We ran GFN1-xTB (tight binding) on Pb4CdTe3Se2 in C2/m (remark: doubtful: the cell and its end members may not have kept one structure) and found that its mixing energy relative to Pb4CdTe5 and Pb4CdSe5 in the I4/m structure is 12.86 meV/atom.